r2SCAN+D3(BJ) gives orthorhombic Ag2Bi2SeSF4 (space group Amm2) (remark: doubtful: it includes the strain energy of another functional's geometry) an energy relative to the composition-weighted average of AgBiSF2 and AgBiSeF2 in their Cmcm forms of -1.393 meV atom⁻¹.